DFT results

PrRhGe3 (I4mm, no. 107) / r²SCAN (remark: 4f moments left out) / net magnetization: 0.0 μ_B/atom
chalcopyrite ZnSnAs2 / rev-vdW-DF2 / ΔHf: -0.2 eV atom⁻¹ [observed: formation enthalpy -58.6 kJ/mol]